We ran HSE on Ge5Si (space group C2/m) and found that its smallest separation between two non-hydrogen atoms is 2.404 Å.